Simulation summary

compound; case; functional; result
gaseous (CH2SiCl2)2⁻; doublet, anion of: 1,1,3,3-tetrachloro-1,3-disilacyclobutane; ωB97X-D3(BJ); ZPE 1.665 eV
gaseous RuEt⁺; triplet, rearranged, cation of: ethylruthenium; ωB97X-D3(BJ); "ZPE 1.719 eV; harmonic wavenumber of the lowest-frequency vibration 344 cm⁻¹; maximum harmonic vibrational wavenumber 3217 cm⁻¹"
gaseous PtCl⁺; triplet, cation of: platinum monochloride; ωB97X-D3(BJ); "ZPE 0.028 eV; vibrational wavenumber in the harmonic approximation 452 cm⁻¹"
gaseous CFBrI2; name: bromofluorodiiodomethane; ωB97X-D3(BJ); "ZPE 0.245 eV; harmonic wavenumber of the lowest-frequency vibration 110 cm⁻¹; maximum harmonic vibrational wavenumber 1088 cm⁻¹"
gaseous RuHF⁺; quartet, cation of: fluorohydridoruthenium; ωB97X-D3(BJ); ZPE 0.223 eV
gaseous CCl3I; name: trichloroiodomethane; ωB97X-D3(BJ); "ZPE 0.248 eV; harmonic wavenumber of the lowest-frequency vibration 176 cm⁻¹; maximum harmonic vibrational wavenumber 819 cm⁻¹"
gaseous CHBrI2; name: bromodiiodomethane; ωB97X-D3(BJ); "ZPE 0.486 eV; harmonic wavenumber of the lowest-frequency vibration 113 cm⁻¹; maximum harmonic vibrational wavenumber 3217 cm⁻¹"
gaseous As(OH)2⁻; singlet, anion of: dihydroxoarsenic; ωB97X-D3(BJ); "ZPE 0.736 eV; harmonic wavenumber of the lowest-frequency vibration 227 cm⁻¹; maximum harmonic vibrational wavenumber 3894 cm⁻¹"
gaseous Y(SH)3; name: tris(sulfanyl)yttrium; ωB97X-D3(BJ); "ZPE 0.696 eV; harmonic wavenumber of the lowest-frequency vibration 41 cm⁻¹; maximum harmonic vibrational wavenumber 2715 cm⁻¹"
gaseous NiHBr⁻; doublet, anion of: bromohydridonickel; ωB97X-D3(BJ); ZPE 0.177 eV
gaseous IrCl2⁺; quintet, cation of: iridium dichloride; ωB97X-D3(BJ); ZPE 0.062 eV
gaseous Ru(EtCp)(CO)2⁺; singlet, rearranged, cation of: dicarbonyl(ethylcyclopentadienyl)ruthenium; ωB97X-D3(BJ); ZPE 4.350 eV
gaseous Ti(iPr)(OMe)3⁻; doublet, anion of: isopropyltrimethoxotitanium; ωB97X-D3(BJ); ZPE 5.819 eV
gaseous MoO2(acac)2⁻; doublet, anion of: bis(acetylacetonato)dioxomolybdenum; ωB97X-D3(BJ); ZPE 6.318 eV
gaseous SiMe3Br; name: bromotrimethylsilane; ωB97X-D3(BJ); ZPE 3.070 eV
gaseous Ru(PMe3); name: (trimethylphosphine)ruthenium; ωB97X-D3(BJ); ZPE 3.135 eV